DFT results

Crystal	Space group	Functional	Result
Cr1 Nb3 W4	#123	DFT (r2SCAN)	single-crystal elastic constant C11 420 GPa; single-crystal elastic constant C12 171 GPa; single-crystal elastic constant C13 170 GPa; single-crystal elastic constant C33 423 GPa; single-crystal elastic constant C44 76.7 GPa; single-crystal elastic constant C66 77.4 GPa
ordered inverse spinel MgGa2O4	#91	r2SCAN+SOC	spin-orbit-induced spin splitting in the valence band 0.00 meV; CB spin splitting 0.00 meV
C11H18EuI2N4O3	#2	r2SCAN+rVV10	shear modulus 5.8 GPa; Young's modulus E 15.3 GPa; Poisson's ratio ν 0.33; density ρ 2.48 g cm⁻³; bulk modulus −V(∂P/∂V) 14.1 GPa; universal anisotropy factor A_U 1.9
Gd1 S4 Si1 Tl1	#4	hybrid DFT (HSE06)	computed electronic band gap 3.49 eV